Calculated properties

ordered Al0.25Ga0.75N (Pmm2) was studied in PBEsol, where its static dielectric constant equals 9.9.
Within PBEsol, InY2AlN4 (I-4) is found to have a volume of 15.1 Å³ per atom.
Within HISS, Hf3VP4 (P3m1) (remark: doubtful) is found to have a largest spin moment on one atom of 2.382 μB.
Within PBEsol, Ca6Si2SO (C2/m) (remark: doubtful) is found to have a static dielectric constant of 29.2.